PBEsol on HSE06 geometries gives a C antisite on the Si site paired with a vanadium dopant on a Si site in 4H-SiC in P63mc (4H polytype, charge 0, spin 1/2, on the quasi-cubic site of Si and the quasi-cubic site of Si, about C1 symmetry, nucleus: V with 4 C at 1.96 to 1.99 Å, part of the defect and with the most spin) (remark: transition-metal guests' couplings missed their lab check; the orbital term is left out, and may be large) an A_iso(⁵¹V) of -49.6 MHz and a dipolar ⁵¹V hyperfine coupling T (A∥ = a_iso + 2T) of 75.8 MHz.